DFT results

Task: estimate the HSE06 hybrid DFT result for a N-on-Si antisite defect in β-silicon nitride (charge 0, spin 1/2, about C1 symmetry, nucleus: N with 3 N at 1.41 to 1.44 Å, part of the defect and with the most spin).
Answer: ¹⁴N isotropic hyperfine coupling constant 117 MHz, axial part b of the ¹⁴N hyperfine interaction (A∥ = a_iso + 2b) 29.6 MHz, e²Qq/h (¹⁴N) -5.48 MHz, quadrupolar asymmetry parameter η_Q 0.06, spin-up minus spin-down electron count in the atom's Voronoi cell 0.461 electrons and N_s↑ − N_s↓ in the atom's PAW sphere 0.043 electrons

Q: What does DD-PBE0 on HSE06 geometries give for Si on N's site in wurtzite AlN [P63mc] (charge +1, spin 1, about Cs symmetry, nucleus: N with 4 Al at 1.86 to 1.90 Å, 3.04 Å from the atom with the most spin, mean of 2 alike)?
A: The ¹⁴N isotropic hyperfine coupling constant is 8.06 MHz, the axial part b of the ¹⁴N hyperfine interaction (A∥ = a_iso + 2b) is 2.25 MHz, the e²Qq/h (¹⁴N) is 0.26 MHz and the spin-up minus spin-down electron count in the atom's Voronoi cell is 0.087 electrons.

Q: What does PBEsol on HSE06 geometries give for a vacant Ga site complexed with the H interstitial in wurtzite gallium nitride (charge +1, spin 3/2, about Cs symmetry, nucleus: N with 4 Ga at 1.94 to 1.96 Å, 2.99 Å from the atom with the most spin, mean of 4 alike) (remark: a state with opposed spins is lower; the ground state is unsure)?
A: The ¹⁴N isotropic hyperfine coupling constant is 1.15 MHz, the axial part b of the ¹⁴N hyperfine interaction (A∥ = a_iso + 2b) is 1.01 MHz, the e²Qq/h (¹⁴N) is 0.22 MHz and the spin-up minus spin-down electron count in the atom's Voronoi cell is 0.061 electrons.